Calculations on Zr₇Ta₃N₅ [P4mm] with DFT (r2SCAN) yield a calculated band gap of 0.00 eV.
With DFT (PBE), we obtain for SmSCl [Pmmn] (remark: 4f levels left out) a calculated E_g (direct) of 2.84 eV.
With DFT (r2SCAN), we obtain for ScV2GeB4 [P3m1] a largest atomic magnetic moment of 0.32 Bohr magnetons, a spontaneous magnetization of 0.00 T, an abs((N_↑ − N_↓)/(N_↑ + N_↓)) at E_F of 0.0 % and an E(lowest non-FM order) − E(FM) of -2 meV per magnetic atom.
Calculations on Mg₂AlCSb [P4/mmm] with DFT (r2SCAN) yield a formation enthalpy of -0.12 eV/atom.
With DFT (r2SCAN), we obtain for Mn₅NbO₁₂ [C2/m] a ρ_calc of 5.29 g/cm3, a signed distance to the hull of all other phases (positive above) of 13 meV per atom, a cohesion energy of 5.32 eV/atom and a total DOS at the Fermi energy of 0.13 per eV per atom.
With PBEsol, Reuss's bound at 300 K, we obtain for KTbO₂ [R3̄m] a PBEsol-calculated K_Reuss at 300 K of 80 GPa.
Calculations on Pt3BrCl5 [C2/m] with hybrid DFT (HSE06) yield a calculated band gap of 2.81 eV.
Calculations on NaCu₂VSe₄ [P1] with hybrid DFT (HSE06) yield a calculated band gap of 1.59 eV.